{"formula": "Mn adatom on free-standing N-doped monovacancy graphene, with the 3 atoms around the C vacancy replaced by N", "xc": "RPBE on r2SCAN+rVV10 geometries", "remark": "not checked against measurements; assumes that the spin changes freely; leaving the opening costs more", "barrier to pass through the sheet from where it lands [eV]": 2.05}
{"formula": "1T-ZrS2 monolayer, free-standing, with adjacent upper-face and lower-face S vacancies at minimum separation and one Fe atom", "xc": "RPBE on r2SCAN+rVV10 geometries", "remark": "not checked against measurements; the empty opening is metastable; assumes that the spin changes freely", "barrier to pass through the sheet from where it lands [eV]": 1.22}
{"formula": "Mo adatom on free-standing 1L 1H-WSe2 with a V_W + 3V_Se defect complex of adjacent sites, cut from the upper face", "xc": "r2SCAN+rVV10", "remark": "not checked against measurements; a trap on the path costs more to leave; leaving the opening costs more", "barrier to pass through the sheet from where it lands (from above) [eV]": 1.00, "barrier to pass through the sheet from where it lands (from below) [eV]": 0.23}
{"formula": "Rh adatom on freestanding pristine h-BN monolayer, biaxially stretched by 6%", "xc": "HSE06+rVV10 on r2SCAN+rVV10 geometries", "remark": "not checked against measurements", "barrier to pass through the sheet from where it lands [eV]": 3.46}
{"formula": "Ta single atom on pristine 1T-phase HfS2 monolayer, free-standing", "xc": "RPBE on r2SCAN+rVV10 geometries", "remark": "not checked against measurements; may not be converged", "barrier to pass through the sheet from where it lands [eV]": 2.39}
{"formula": "single Ga atom on free-standing graphene with an O-doped divacancy (4 rim C atoms replaced by O)", "xc": "r2SCAN+rVV10", "remark": "not checked against measurements", "barrier to pass through the sheet from where it lands [eV]": 1.64}
{"formula": "one chromium atom on a free-standing graphene sheet with a double-vacancy defect", "xc": "r2SCAN+rVV10", "remark": "not checked against measurements; leaving the opening costs more", "barrier to pass through the sheet from where it lands [eV]": 0.53}
{"formula": "single W atom on free-standing ML 1H-MoS2 with an in-plane S divacancy, both vacancies in the top face at adjacent sites", "xc": "rev-vdW-DF2 on r2SCAN+rVV10 geometries", "remark": "not checked against measurements; from below, a trap on the path costs more to leave; assumes that the spin changes freely; leaving the opening costs more", "barrier to pass through the sheet from where it lands (from above) [eV]": 2.94}
{"formula": "isolated lead atom on a free-standing hexagonal BN monolayer with a quadruple vacancy, formed by removing one B atom and the three atoms bonded to it", "xc": "HSE06+rVV10 on r2SCAN+rVV10 geometries", "remark": "not checked against measurements; the path didn't fully converge; assumes that the spin changes freely", "barrier to pass through the sheet from where it lands [eV]": 2.86}
{"formula": "single tin adatom on suspended monolayer MoS2 (1H polytype) without defects", "xc": "r2SCAN+rVV10", "remark": "not checked against measurements; assumes that the spin changes freely", "barrier to pass through the sheet from where it lands [eV]": 6.22}
{"formula": "lone tantalum atom on a free-standing one-layer 1H-MoSe2 membrane with one vacant Se column (two Se atoms missing)", "xc": "rev-vdW-DF2 on r2SCAN+rVV10 geometries", "remark": "not checked against measurements; leaving the opening costs more", "barrier to pass through the sheet from where it lands [eV]": 2.04}
{"formula": "lone tin adatom on suspended monolayer 1H-WS2 with a tungsten monovacancy", "xc": "HSE06+rVV10 on r2SCAN+rVV10 geometries", "remark": "not checked against measurements; a trap on the path costs more to leave; leaving the opening costs more", "barrier to pass through the sheet from where it lands [eV]": 0.90}
{"formula": "Ir (single atom) / free-standing 1L h-BN with one V_N", "xc": "RPBE on r2SCAN+rVV10 geometries", "remark": "not checked against measurements; leaving the opening costs more", "barrier to pass through the sheet from where it lands (from above) [eV]": 4.24, "barrier to pass through the sheet from where it lands (from below) [eV]": 4.24}
{"formula": "one Br atom on free-standing monolayer h-BN with a divacancy", "xc": "HSE06-D3(BJ) on r2SCAN+rVV10 geometries", "remark": "r2SCAN+rVV10 missed the one such barrier measured; bonds of the sheet break open; only between two bound sites, not for getting free; leaving the opening costs more; partly strain, at r2SCAN+rVV10's lattice constant", "barrier to pass through the sheet from where it lands [eV]": 0.77}
{"formula": "one K atom on free-standing monolayer h-BN with a four-atom hole (one N and its three neighbours) whose 6 rim atoms each carry one H", "xc": "r2SCAN+rVV10", "remark": "not checked against measurements", "barrier to pass through the sheet from where it lands [eV]": 1.62}
{"formula": "one W atom on free-standing monolayer 1H-WS2 with a vacancy of one W and three of its S neighbours (cut from the upper face)", "xc": "HSE06+rVV10 on r2SCAN+rVV10 geometries", "remark": "not checked against measurements; the top is a crossing of two electronic states; assumes that the spin changes freely; leaving the opening costs more", "barrier to pass through the sheet from where it lands (from above) [eV]": 0.01, "barrier to pass through the sheet from where it lands (from below) [eV]": 1.02}